- inverse perovskite Sr3PbO: DFT-HSE06 theoretical minimum vertical gap between the valence and conduction bands 0.15 eV, theoretical band-gap energy (incl. SOC) 0.00 eV
- Hf3NiIr2Zn2Al (space group Amm2, no. 38): DFT-r2SCAN R at λ = 450 nm 53 %, R at λ = 550 nm 51 %, R at λ = 633 nm 51 %, R at λ = 650 nm 52 %
- La5Au (space group P4/mmm, no. 123): DFT-r2SCAN magnetization M 0.0 Bohr magnetons per atom
- VMo5Al2 (space group P-4m2, no. 115): DFT-r2SCAN vanadium 3d occupation number per atom 3.9, DOS-weighted average of E − EF over occupied V 3d states -1.69 eV, molybdenum 4d occupation number per atom 5.3, DOS-weighted average of E − EF over occupied Mo 4d states -2.48 eV, aluminum 3p occupation number per atom 2.2, DOS-weighted average of E − EF over occupied Al 3p states -3.02 eV
- RbInF4·2H2O (space group C2/c, no. 15): DFT-r2SCAN elastic stiffness constant C44 6.4 GPa, elastic stiffness constant C55 11.1 GPa, elastic stiffness constant C66 13.3 GPa, elastic stiffness constant C15 7.8 GPa, elastic stiffness constant C25 -0.5 GPa, elastic stiffness constant C35 2.3 GPa
- V4Mo4Cr (space group I4/mmm, no. 139): DFT-r2SCAN volume-normalized absorption cross section of a small nanosphere in water (400–700 nm) 9.5 μm²/μm³, volume-normalized absorption cross section of a small nanosphere in water (700–1350 nm) 3.7 μm²/μm³
- C13H8CuN7S (space group P21/m): r²SCAN+rVV10 energy above hull (E_hull) 315 meV atom⁻¹, energy of cohesion 5.18 eV/atom, crystal density 1.89 g/cc
- C26H32N8O6S2 (space group P-1): r²SCAN+rVV10 electron effective mass me* at 3° to [110] 6.9 m0
- Sr2Ru2Si2C (space group C2/m, no. 12): DFT-r2SCAN partial DOS of Sr 4d states at EF per eV and Sr atom 0.24, partial DOS of Ru 4d states at EF per eV and Ru atom 0.37, partial DOS of Si 3p states at EF per eV and Si atom 0.21, partial DOS of C 2p states at EF per eV and C atom 0.14
- NiGaCr4Se8 (space group F-43m, no. 216): DFT-r2SCAN energy above hull (E_hull) 1 meV atom⁻¹, energy of cohesion 3.74 eV/atom, crystal density 5.63 g/cc
- Ba2MgIn3Sn4 (space group P-4m2, no. 115): DFT-r2SCAN Bader partial charge averaged over Ba sites 1.30 e, Bader partial charge averaged over Mg sites 1.37 e, Bader partial charge averaged over In sites -0.09 e, Bader partial charge averaged over Sn sites -0.92 e
- Ir3GaAl2 (space group P4/mmm): DFT-r2SCAN E_form -0.8 eV/atom
- Sr2AlO3F (space group P4/nmm, no. 129): DFT-r2SCAN hole eff. mass (ab plane) 0.88 m0
- Cs2UI2Cl4 (space group I4/mmm, no. 139): r²SCAN+U U–Cl nearest-neighbor distance 2.61 Å, U–I nearest-neighbor distance 3.06 Å, Cs–Cl nearest-neighbor distance 4.00 Å
- BaCo2(PO4)2·H2O (space group C2): r²SCAN+U shifted to the HSE06 gap refractive index at 589 nm at 44° to the c axis 1.69, refractive index along the b axis at 589 nm 1.70, RI at 589 nm (vibration direction 42° from a) 1.71
- La3ScIn4 (space group P4/mmm, no. 123): DFT-r2SCAN volume 29 Å3/atom
- Sc2ZnAl3 (space group Fmmm, no. 69): DFT-r2SCAN elastic stiffness constant C11 133 GPa, elastic stiffness constant C12 46.8 GPa, elastic stiffness constant C13 46.4 GPa, elastic stiffness constant C22 201 GPa, elastic stiffness constant C23 46.3 GPa, elastic stiffness constant C33 202 GPa
- Zr2Au4Zn3 (space group C2/m, no. 12): DFT-r2SCAN average atomic basin volume of zirconium from Bader analysis 13.9 Å3, average atomic basin volume of gold from Bader analysis 22.4 Å3, average atomic basin volume of zinc from Bader analysis 13.5 Å3
- Nb5Ge3C (space group P63/mcm, no. 193): DFT-r2SCAN partial DOS of Nb 4d states at EF per eV and Nb atom 0.57, partial DOS of Ge 4s states at EF per eV and Ge atom 0.010, partial DOS of Ge 4p states at EF per eV and Ge atom 0.089, partial DOS of C 2p states at EF per eV and C atom 0.11
- SrGaBi2 (space group P4/nmm, no. 129): r²SCAN+rVV10 Ga–Bi nearest-neighbor distance 2.90 Å, closest Bi–Bi contact distance 3.40 Å, Sr–Bi nearest-neighbor distance 3.50 Å
- SrMg2Al2 (space group I4/mmm): DFT-r2SCAN partial DOS of Sr 4d states at EF per eV and Sr atom 0.52, partial DOS of Al 3p states at EF per eV and Al atom 0.83
- LiMn2F6 (space group C2, no. 5): r²SCAN+U E_form -2.9 eV/atom
- Fr2RbAmF6 (space group R-3m): DFT-HSE06 theoretical energy band gap 3.7 eV
- AgAl2 (space group P4/nmm, no. 129): DFT-r2SCAN ρ × λ (worst axis) 17.0 ×10⁻¹⁶ Ω m²
- YMn6Al6 (space group Imm2, no. 44): DFT-r2SCAN zz component of the Y electric-field-gradient tensor in its principal axis system -2.24 ×10²¹ V/m², Y-site field-gradient asymmetry parameter 0.18
- Rb2Ca(CO3)2 (space group R-3m, no. 166): DFT-r2SCAN zz component of the Rb electric-field-gradient tensor in its principal axis system 5.32 ×10²¹ V/m², Rb-site field-gradient asymmetry parameter 0.00, unsigned quadrupole coupling constant (QCC) of Rb 17.2 MHz, highest NQR transition frequency for Rb 8.58 MHz, zz component of the Ca electric-field-gradient tensor in its principal axis system 1.20 ×10²¹ V/m², Ca-site field-gradient asymmetry parameter 0.00
- Hf2Nb3Ga4 (space group P21/c, no. 14): DFT-r2SCAN Bader partial charge averaged over Hf sites 1.40 e, Bader partial charge averaged over Nb sites 0.66 e, Bader partial charge averaged over Ga sites -1.20 e
- K2AmF6 (space group Immm, no. 71): DFT-r2SCAN fluorine 2p occupation number per atom 5.6, occupied F 2p band centre relative to the VBM -2.69 eV
- La2RhIrB2N2 (space group P-4m2, no. 115): DFT-r2SCAN Bader partial charge averaged over La sites 1.78 e, Bader partial charge averaged over Rh sites -0.44 e, Bader partial charge averaged over Ir sites -0.79 e, Bader partial charge averaged over B sites 0.83 e, Bader partial charge averaged over N sites -2.00 e
- AuSn2S (space group R-3m): DFT-r2SCAN Bader partial charge averaged over Au sites -0.87 e, Bader partial charge averaged over Sn sites 0.92 e, Bader partial charge averaged over S sites -0.98 e
- CsBBr3 (space group Pnnm, no. 58): r²SCAN + spin-orbit coupling hole-band spin splitting 0.00 meV, α (VB spin splitting) 0.00 eV Å, CB spin splitting 0.00 meV, linear spin-splitting coefficient of the conduction band 0.00 eV Å
- Ca2NiPt3Ga4 (space group P-4m2): DFT-r2SCAN volume 18 Å3/atom